DFT results

Compound, System, Theory, Remark, Result
H-covered 4H-SiC(000-1), "reaction SiH3(g) + H* → SiH4(g) (abstraction by a radical) at a surface C atom, 0.98 nm² cell", HSE06-D3(BJ)//r2SCAN+rVV10 with a ωB97M-V cluster correction, not checked against measurements, "adsorption energy E_ads of the reactant (negative = exothermic) -0.22 eV; energy of the separated products relative to the separated reactants 0.41 eV; energy change on going from infinitely separated reactants to surface-bound products, before any desorb 0.22 eV; ΔE_des (gaseous product) 0.19 eV"
diamond (carbon), "substitutional Se dopant, charge +2", HSE06, "from a small supercell, whose images affect the defect strongly", diagonal element of the isotropic on-site force-constant matrix of Se 55.0 eV/Å²
the gas-phase dissociative ionization e⁻ + SiMe(NCO) → Si(NCO)⁺ + CH3 + 2 e⁻, -, PBE0-D3(BJ)//ωB97X-D3(BJ), not checked against measurements, thermochemical threshold Eth(0 K) 10.08 eV
the gas-phase reaction MoOCl4 + Si(OH)2(OSiH3)2 → Mo(OSi(OH)(OSiH3)2)(OH)Cl4, second reactant: a molecular model of a geminal silanol; surface modeled: silica, ωB97M-V//ωB97X-D3(BJ) (ωB97X-V for some structures), not checked against measurements, activation enthalpy at 298 K relative to the separated reactants on the singlet surface 98.9 kJ/mol